DFT results

We ran r2SCAN+rVV10 on BaYAuTe2S in Cmcm and found that its enthalpy of formation is -1.6 eV per atom. We ran r2SCAN shifted to the HSE06 gap on Hf2 N2 O1 in #1 and found that its n(0) is 2.47, its high-frequency dielectric constant ε_∞ is 6.12, its 589 nm refractive index is 2.57, its long-wavelength refractive-index anisotropy is 0.016, its refractive-index anisotropy at 589 nm is 0.018 and its Abbe number (ν_d) is 21. When Al1 Li1 Na1 O12 P3 Ti1 in #5 is calculated with r2SCAN meta-GGA, the magnitude of C_Q(Li) is 0.249 MHz, the highest NQR transition frequency for Li is 0.136 MHz, the electric field gradient V_zz at Al is -0.63 ×10²¹ V/m², the EFG asymmetry (Al) is 0.73, the magnitude of C_Q(Al) is 2.22 MHz and the highest NQR transition frequency for Al is 0.616 MHz. We ran r2SCAN+rVV10 on Tl5TaS4Cl2 in Amm2 and found that its a-axis hole mass m_h,a is 0.52 m_0, its hole effective mass along b is 0.57 m_0 and its hole effective mass along [001] is 0.69 m_0. We ran r2SCAN meta-GGA on Ag1 Ba2 Pd3 in #166 and found that its magnitude of C_Q(Pd) is 195 MHz, its highest NQR transition frequency for Pd is 57.0 MHz, its electric field gradient V_zz at Ag is -14.9 ×10²¹ V/m² and its EFG asymmetry (Ag) is 0.00. When Hf2 Mn1 Na2 Te6 in #12 is calculated with r2SCAN+rVV10 shifted to the HSE06 gap, the n(0) is 3.16, the high-frequency dielectric constant ε_∞ is 10.0, the 589 nm refractive index is 3.19, the long-wavelength refractive-index anisotropy is 0.610, the refractive-index anisotropy at 589 nm is 0.329 and the energy at which direct absorption first reaches 1 per micrometre is 1.29 eV. We ran r2SCAN meta-GGA on Fe1 Ru1 Ta2 in #225 and found that its V/N is 15 Å³ per atom. When Ba2 La1 O6 W1 in #14 is calculated with r2SCAN+U, the single-crystal elastic constant C46 is 7.9 GPa.